We ran HSE12s on Ru3 V2 Zr1 (No. 123) and found that its electronic DOS in a window of about ±0.2 eV centered on the Fermi energy is 0.475 states/eV per atom.
We ran MS-B86bl on Mg2SnGeP4 (I-4) (remark: doubtful: it includes the strain energy of another functional's geometry) and found that its enthalpy of formation is -0.3 eV atom⁻¹.
When Ag2 Cu1 Ta1 Te4 (No. 111) (P = 6 GPa) is calculated with HSE, the calculated band-gap energy is 1.5 eV.
We ran r2SCAN+D3(BJ) on Ca2 Ga3 Zn1 (No. 8) and found that its enthalpy of formation is -0.6 eV atom⁻¹.
When As4 Ge2 Mg1 Zn1 (No. 82) is calculated with HSE, the enthalpy of formation is -0.3 eV atom⁻¹.
When Mg2SeTe (R-3m) (at 2 GPa) is calculated with r²SCAN (remark: without LO-TO splitting), the ω_max(Γ) is 318 1/cm.
When Y2SeS (R3m) is calculated with DFT-LDA, the enthalpy of formation is -2.2 eV atom⁻¹.
When Ga1 La3 Zn2 (No. 123) (biaxial ε∥ = +0.75%, (100) plane) is calculated with r²SCAN, the cell length c is 11.52 Å, the density is 6.376 g/cm3, the mean nearest-neighbour (NN) spacing is 3.249 Å, the minimum first-shell coordination distance d_min of La is 3.234 Å, the maximum first-shell La–neighbour separation r_max is 3.299 Å and the relative change in the (100) interplanar spacing is -0.852 %.
We ran r2SCAN+rVV10 on F1 Mn1 Te1 (No. 156) (lattice fixed to that of MnSeF) and found that its calculated band-gap energy is 0.0 eV.
We ran PET-OMat-S (machine-learned potential) on AuNi2In (I-4m2) and found that its c44 is 34.98 GPa and its isotropic Poisson ratio (VRH) is 0.406.
When Ca2 Pb1 Te3 (No. 164) is calculated with GGA-PBEsol, the harmonic mean of the directional hole effective masses is 0.298 m_e, the modulus of rigidity (Hill average) is 24.31 GPa, the VRH-averaged elastic modulus E is 61.08 GPa, the c11 is 71.04 GPa and the c12 is 21.40 GPa.
We ran EAM (force field) on MgPd3Au2 (P-3m1) (on the lattice of MgPd3Cu2) and found that its lowest Γ-point phonon frequency excluding acoustic modes (imaginary reported as negative) is 66.18 1/cm.